Computed values

Calculations on the point defect Se_F in CaF2 (calcium fluoride) (Fm-3m) with DD-RSH-CAM yield a shortest Se–F bond length, q = +5 of 1.72 Å, a displacement of Se from the lattice site in charge state +5 of 2.03 Å, a shortest Se–F bond length, q = +3 of 1.89 Å, a displacement of Se from the lattice site in charge state +3 of 1.82 Å, a shortest Se–F bond length, q = +1 of 2.04 Å and a displacement of Se from the lattice site in charge state +1 of 0.04 Å.